Computed values

formula & space group & functional & result \\
\hline
NaCuScCl6 & C2 & DFT-r2SCAN & electron effective mass m_e* along the b direction 9.8 m0 \\
CaCoGe2 & Cmcm & DFT-r2SCAN & avg. Bader vol. (Ca) 13.5 Å^3; avg. Bader vol. (Co) 15.2 Å^3; avg. Bader vol. (Ge) 21.9 Å^3 \\